WC gives delta-AuSn (P6_3/mmc) a density of states within about 0.4 eV of the Fermi energy of 0.330 states/eV per atom. PBEsol gives CoFe2 (I4/mmm) a density of states within about 0.4 eV of the Fermi energy of 0.684 states/eV per atom, a spin polarization near the Fermi level of -30.35 % and a maximum atom-resolved spin moment of 2.620 μ_B. PBEsol gives BaO6PdSb (P312) a density of states within about 0.4 eV of the Fermi energy of 0.639 states/eV per atom. r2SCAN gives a neutral indium-on-titanium antisite (In_Ti) (15-fold site) in InNTi3 (Cmmm) (30-site supercell) a density of states within about 0.4 eV of the Fermi energy of 0.628 states/eV per atom. PBEsol gives Cr3Si-type AlMo3 a density of states within about 0.4 eV of the Fermi energy of 0.430 states/eV per atom. optB88-vdW predicts that a sheet of Ta5Te2 has a density of states within about 0.4 eV of the Fermi energy of 0.711 states/eV per atom. HISS gives LiAg4Cu (Amm2) a density of states within about 0.4 eV of the Fermi energy of 0.238 states/eV per atom. rVV10 gives Ba2CuO3 (Immm) a density of states within about 0.4 eV of the Fermi energy of 0.127 states/eV per atom. HSE06 predicts that substitutional scandium on the vanadium site (Sc_V) in C15 TaV2 (substituted fraction x = 1/16) has a density of states within about 0.4 eV of the Fermi energy of 0.985 states/eV per atom. SOGGA gives substitutional rhodium on the silicon site (Rh_Si) (6-fold site) in Pt2Si3 (P6_3/mmc) (16.7% Rh substitution) a density of states within about 0.4 eV of the Fermi energy of 0.409 states/eV per atom. HSE06 predicts that a neutral missing zinc atom (v_Zn) in AgAlSc4Zn2 (R-3m) (32-site supercell) has a density of states within about 0.4 eV of the Fermi energy of 0.535 states/eV per atom. HISS predicts that a neutral missing barium atom (v_Ba) (site 1 of 3) in Ag2Ba5Sn (Fmmm) (32-site supercell) has a density of states within about 0.4 eV of the Fermi energy of 0.724 states/eV per atom.